First-principles data

BaLa2BeO5 in P21/c was studied in r²SCAN, where its elastic stiffness constant C44 equals 47.2 GPa, its elastic stiffness constant C55 equals 64.1 GPa, its elastic stiffness constant C66 equals 70.9 GPa, its elastic stiffness constant C15 equals -1.2 GPa, its elastic stiffness constant C25 equals 3.6 GPa and its elastic stiffness constant C35 equals 3.8 GPa.